| Crystal | Symmetry | Case | Functional | Remark | Result |
|---|---|---|---|---|---|
| In2Ga2PAs3 | P-4m2 | Cd dopant on a Ga site (Cd_Ga), 1 out of 8 | DFT-HSE06 | - | computed widest band gap in the vicinity of the Fermi level 0.742 eV; computed HOMO-LUMO energy gap ΔE_HL 0.000 eV |
| AgAu3Sb | C2/c | - | r2SCAN-L | doubtful: it includes the strain energy of another functional's geometry | formation enthalpy 0.08 eV atom⁻¹ |
| Nb5Fe | Cmmm | - | DFT-r2SCAN | - | density of states within about 0.2 eV of the Fermi energy 0.885 states/eV per atom; spin polarisation of the electronic states near the Fermi level 5.01 %; largest on-site spin moment 1.808 Bohr magnetons |
| Ti2Si | P-62m | (10-10) surface, 5.9 Å film | MACE-MPA-0 (machine-learned potential) | - | E_surf 2.08 J m⁻² |
| Zr2B | C2/m | - | DFT-HSE06 | - | K_0 133 GPa |
| KTl | - | (11-20) film, about 11 Å thick, with Hg for the outermost Tl | DFT-PBEsol | doubtful: the cells may differ in a second way, such as a distortion that only some of them made, so their differences needn't come from the stated change | density of states within about 0.2 eV of the Fermi energy 0.814 states/eV per atom |
| Sn3SSe5 | P31m | - | rev-vdW-DF2 | - | harmonic mean of the directional hole effective masses 0.643 mₑ; Voigt–Reuss–Hill shear modulus 18.67 GPa; VRH Young's modulus 47.04 GPa; elastic stiffness c11 101.0 GPa; elastic stiffness c12 28.28 GPa; elastic stiffness c13 16.59 GPa |
| La4N2SSe2 | C2/m | - | DFT-r2SCAN | doubtful | electron effective mass 0.87 mₑ |
| CaMg2Pt9 | R-3m | neutral Pt-site vacancy (V_Pt) (6-fold site), simulation box of 36 atoms | DFT-HSE06 | - | density of states within about 0.4 eV of the Fermi energy 0.493 states/eV per atom |
| Au4Cu5Zn(0 1 0) | C2/m | 7.7-Å-thick slab | r2SCAN+SOC | - | E_vac − E_F 4.75 eV |
| Au4Sn2Bi3(0 0 1) | C2/m | 8.1-Å-thick slab | DFT-r2SCAN | doubtful | density of states within about 0.2 eV of the Fermi energy 0.388 states/eV per atom |
| Hg3TeSe2 | Cmc21 | - | r2SCAN0 | - | computed band gap E_g 0.50 eV |
| ScRhCoSi2 | I-4m2 | neutral Rh antisite on the Co site (Rh_Co), pure-element reservoirs, 25-atom supercell | DFT-r2SCAN | - | formation energy E_f -0.91 eV |
| W2Mo3S9Se | Cm | sheet, 1 layer | HISS+SOC | - | computed min. direct gap 2.005 eV; harmonic mean of the directional hole effective masses 0.356 mₑ |
| TaRh | - | (001) film, about 11 Å thick ({0001} on the underlying hexagonal axes), with Cu for the outermost Rh | DFT-PBEsol | - | average distance from each atom to its closest neighbor 2.697 Å; distance between the outermost atomic planes 9.005 Å; distance from a substituted site to the nearest host atom in the film 2.722 Å |
| Sc2RuZn2 | I4/mmm | - | PET-MAD-S 1.6 (machine-learned potential) | doubtful: it relaxed to a cell whose proportions differ from the given one's by over 8% | formation enthalpy -0.51 eV atom⁻¹ |